Simulation summary

F substituting for O in a sheet of NiO2 (1 in 24) was studied in hybrid DFT (HSE06) (remark: doubtful), where its E_vac − E_VBM equals 8.57 eV.
A sheet of Ga2SnI6 (R3) (1 layer) was studied in MS0, where its E_vac − E_VBM equals 6.14 eV.
a (11-20)-oriented Ga2NAs surface (R3m, no. 160) (film 7.2 angstroms in thickness) was studied in DFT (r2SCAN), where its E_vac − E_VBM equals 5.15 eV.
a (100)-oriented Cs2MgI4 surface (I4/mmm, no. 139) (film 11.6 angstroms in thickness) was studied in TASK, where its E_vac − E_VBM equals 5.38 eV.
a (11-20)-oriented K2Na2HgAs2 surface (R-3m, no. 166) (film 10.6 angstroms in thickness) was studied in HSE03, where its E_vac − E_VBM equals 3.41 eV.
The (110) surface of Rb2PdCl3I (Amm2) (6.2 Å film) was studied in sX-LDA, where its E_vac − E_VBM equals 6.30 eV.
A 2D sheet of ZrMo2Se4Te2 (Cm, no. 8) (1-layer) was studied in HSEsol (remark: doubtful), where its E_vac − E_VBM equals 5.31 eV.
Within DFT (r2SCAN), a (100)-oriented UNCl surface (P4/nmm, no. 129) (film 3.8 angstroms in thickness) is found to have an E_vac − E_VBM of 4.21 eV.
Within HSE03, a (110)-oriented NiGaO3 surface (R-3, no. 148) (film 8.0 angstroms in thickness) is found to have an E_vac − E_VBM of 8.45 eV.
a (110)-oriented OsRuP4 surface (P2/m, no. 10) (film 5.0 angstroms in thickness) was studied in hybrid DFT (HSE06), where its E_vac − E_VBM equals 4.99 eV.
A Ti-on-Hf substitution (Ti(Hf)) (next to 2 S and 4 Se) in a sheet of Hf2Zr3S7Se3 (1-in-4 replacement) was studied in DFT (r2SCAN), where its E_vac − E_VBM equals 6.27 eV.
The (11-20) surface of CoPbO6At (P312) (7.8 Å film) was studied in r²SCAN+rVV10, where its E_vac − E_VBM equals 6.26 eV.
a (100)-oriented Rb2MgCl2Br2 surface (I4/mmm, no. 139) (film 12.5 angstroms in thickness) was studied in HSEsol, where its E_vac − E_VBM equals 6.55 eV.
Within rVV10+SOC, a (10-11)-oriented Li6UO6 surface (R-3m, no. 166) (film 15.5 angstroms in thickness) is found to have an E_vac − E_VBM of 4.55 eV.
The (101) surface of AcOBr (P4/nmm) (11.1 Å film) was studied in r²SCAN+D3(BJ)-ATM, where its E_vac − E_VBM equals 4.37 eV.
Within DFT (r2SCAN), the (11-20) surface of AcTlSe2 (R-3m) (11.3 Å film) is found to have an E_vac − E_VBM of 4.14 eV.
a (010)-oriented MgHf2O5 surface (Cmcm, no. 63) (film 10.3 angstroms in thickness) was studied in HSE06@PBE, where its E_vac − E_VBM equals 8.34 eV.
a (11-20)-oriented SrLaAsS surface (R3m, no. 160) (film 4.3 angstroms in thickness) was studied in N12-SX, where its E_vac − E_VBM equals 4.03 eV.
a (100)-oriented EuHBr surface (P4/nmm, no. 129) (film 4.1 angstroms in thickness) was studied in HISS, where its E_vac − E_VBM equals 5.33 eV.
A 2D sheet of LaHCl2 (R3m, no. 160) (2-layer) was studied in rev-vdW-DF2, where its E_vac − E_VBM equals 7.69 eV.
Within DFT (PBEsol), a (100)-oriented HfGeSi2O8 surface (Cmm2, no. 35) (film 9.2 angstroms in thickness) is found to have an E_vac − E_VBM of 7.06 eV.
Within hybrid DFT (HSE06), a (010)-oriented ordered SnS0.5Te0.5 surface (Pmc2_1, no. 26) (film 4.6 angstroms in thickness) is found to have an E_vac − E_VBM of 5.60 eV.
Within DFT (PBEsol), the (010) surface of HgSnS (P21/m) (11.9 Å film) is found to have an E_vac − E_VBM of 4.27 eV.
a (010)-oriented ScBi3O6 surface (P2_1/c, no. 14) (film 6.2 angstroms in thickness) was studied in DFT (LDA), where its E_vac − E_VBM equals 5.82 eV.
a (100)-oriented Mg2AgAlSe4 surface (I-42m, no. 121) (film 14.9 angstroms in thickness) was studied in hybrid DFT (HSE06), where its E_vac − E_VBM equals 6.52 eV.
Within N12-SX, a (100)-oriented GaAl4P4As surface (Imm2, no. 44) (film 3.9 angstroms in thickness) is found to have an E_vac − E_VBM of 6.30 eV.
A 2D sheet of InGeTe3 (R-3, no. 148) (1-layer) was studied in HSE06+D3, where its E_vac − E_VBM equals 5.69 eV.
Within DFT (LDA), a (010)-oriented Zn3SeTe2 surface (Cc, no. 9) (film 18.8 angstroms in thickness) is found to have an E_vac − E_VBM of 5.33 eV.
a (100)-oriented Ba2MgB2S6 surface (C2/m, no. 12) (film 5.0 angstroms in thickness) was studied in HISS+SOC, where its E_vac − E_VBM equals 5.15 eV.
Within hybrid DFT (HSE06), a (10-10)-oriented Rb2AuCl surface (R-3m, no. 166) (film 8.1 angstroms in thickness) is found to have an E_vac − E_VBM of 3.30 eV.
Within HISS, a (010)-oriented Mg2GeO4 surface (Pbam, no. 55) (film 9.0 angstroms in thickness) is found to have an E_vac − E_VBM of 8.31 eV.
A (010)-oriented film of SrSn2Se3 (slab thickness of about 11 Å, indexed in the ordered cell, Se atoms nearest the surface replaced with Te) was studied in WC, where its E_vac − E_VBM equals 4.50 eV.